Computed values

crystal & space group & functional & calculated least direct gap [eV] \\
\hline
AgCsH$_2$ & R$\bar{3}$c & r2SCAN meta-GGA & 1.60 \\